| crystal | space group | case | theory | remark | result |
|---|---|---|---|---|---|
| trigonal ordered Hg0.25Zn0.75S0.75Te0.25 | P3m1 | - | DFT (r2SCAN) | - | average volume per atom 23.3 Å3/atom |
| NiAs-type AlP | - | (11-20) slab, 8.9 Å thick layer | WC | - | density of states within about 0.4 eV of the Fermi energy 0.223 states/eV per atom |
| orthorhombic TlRb2P | Amm2 | - | hybrid DFT (HSE06) | - | calculated energy gap 0.75 eV |
| Gd3Pd3Cd2Sn | Amm2 | - | hybrid DFT (HSE06) | - | magnetic moment 2.49 μ_B/atom |
| monoclinic AuPO4 | C2/c | Pt dopant on an Au site (Pt_Au), 1/6 substitution | AK13 | - | net spin magnetic moment per cell 1 Bohr magnetons; maximum spin magnetic moment on a single atom 0.626 Bohr magnetons |
| trigonal MoW5N6 | P3m1 | Nb dopant on a W site (Nb_W) (site 5 of 5), 1/20 substitution | DFT-PBEsol | - | energy of substitution -0.96 eV |
| Ca2Zr3O8 | C2/m | - | rigid-ion Morse (force field) | without LO-TO splitting | top zone-centre optical mode 782 cm^-1 |
| rhombohedral Al4C3 | - | W dopant on an Al site (W_Al) (4-fold site), 1/28 substitution | hybrid DFT (HSE06) | doubtful: it includes the strain energy of another functional's geometry | energy of substitution 4.31 eV |
| tetragonal GaRh3 | I4/mmm | (100) slab, 5.7 Å thick layer | DFT (r2SCAN) | - | average nearest-neighbour interatomic distance 2.620 Å; slab thickness d between the centres of the outermost atoms 3.952 Å; shortest interatomic distance 2.604 Å |
| hexagonal SnTi2 | P63/mmc | Fe dopant on a Sn site (Fe_Sn), 1/12 substitution | r2SCAN+rVV10 | - | density of states within about 0.4 eV of the Fermi energy 0.910 states/eV per atom |
| YNiGa | Pnma | (010) surface, 8.5 Å film | DFT-PBEsol | - | density of states within about 0.2 eV of the Fermi energy 0.708 states/eV per atom |
| double perovskite YBa2SbO6 | - | La dopant on an Y site (La_Y), 1/4 substitution | GAM | doubtful: it includes the strain energy of another functional's geometry | energy of substitution 0.67 eV |
| tetragonal ordered PbS0.2Se0.4Te0.4 | I4mm | (110) slab, 8.8 Å thick layer | GAM | - | conduction band minimum below the vacuum level 3.58 eV |
| triclinic In3ZnAsTe4 | P1 | Cd dopant on a Zn site (Cd_Zn), 1/4 substitution | PET-OMAD-S (machine-learned potential) | - | energy of substitution 0.09 eV |
| monoclinic AgSrBaB2S6 | Cm | - | DFT (LDA) | - | density of states within about 0.4 eV of the Fermi energy 0.188 states/eV per atom |
| hexagonal MnBr2 | P63mc | neutral vacant Br site (Va_Br) (site 2 of 2), 24-atom host supercell, Br-rich regime | MACE-MPA-0 (machine-learned potential) | doubtful: it includes the strain energy of another functional's geometry | defect formation enthalpy ΔHf 2.62 eV |